Computed values

[r2SCAN+rVV10] polar o-ZrO₂ with 3.12% of the cations replaced by Mn and 1.56% of the O sites left vacant as compensation, fully relaxed, single Zr₃₁MnO₆₃ SQS: mean Bader charge of Mn = 1.51 e, mean Bader charge of Zr = 2.69 e, mean Bader charge of O = -1.35 e